Computed values

Task: estimate the LAK result for Zr3Sb4 (I4/mmm) (remark: doubtful: it includes the strain energy of another functional's geometry).
Answer: heat of formation -0.50 eV/atom

Task: estimate the PBEsol result for Hf2Ti2MoIr3 (I-4m2).
Answer: heat of formation -0.77 eV/atom

Task: estimate the LDA result for V2InGe (P4/mmm) (remark: doubtful: it includes the strain energy of another functional's geometry).
Answer: heat of formation 0.02 eV/atom

Task: estimate the rev-vdW-DF2 result for MnS5F (C2).
Answer: heat of formation -0.52 eV/atom

Q: What does LDA give for KCuC2 (P4/mmm) (remark: doubtful: it includes the strain energy of another functional's geometry)?
A: The heat of formation is 0.44 eV/atom.

Q: What does OFR2 give for MnSi (Pm-3m)?
A: The heat of formation is -0.29 eV/atom.
When MnSi (P213) is measured, the formation enthalpy is -60 kJ/mol, or -0.311 eV/atom.

Task: estimate the r2SCAN result for Ti2MnFeIr2Al2 (P-4m2).
Answer: heat of formation -0.75 eV/atom

Task: estimate the SevenNet-0 (machine-learned potential) result for In3Al2P4As (R3m).
Answer: heat of formation -0.35 eV/atom